Computed values

Compound; Symmetry; Functional; Result
Ni2Ta3Hf; #42; r2SCAN; "hafnium 5d occupation number per atom 3.2; occupied Hf 5d band centre relative to E_F -2.24 eV; tantalum 5d occupation number per atom 4.0; occupied Ta 5d band centre relative to E_F -2.09 eV; nickel 3d occupation number per atom 8.7; occupied Ni 3d band centre relative to E_F -2.76 eV"
MgCo6As3P; Amm2; r2SCAN; "phosphorus 3p occupation number per atom 3.8; occupied P 3p band centre relative to E_F -5.20 eV"